- aqueous conversion of [Cu(CH3O3S)(H2O)5]⁺ (octahedral, doublet, ligand bound by 1 sulfuryl O) to [Cu(CH3O3S)(H2O)3]⁺ (square planar, doublet, ligand bound by 1 sulfuryl O), balanced by liquid water; ligand, in any protonation state: methanesulfonate: ωB97M-V/SMD//B3LYP-D4 with no outer waters (remark: not checked against measurements) ΔG°(25 °C) 22.0 kJ/mol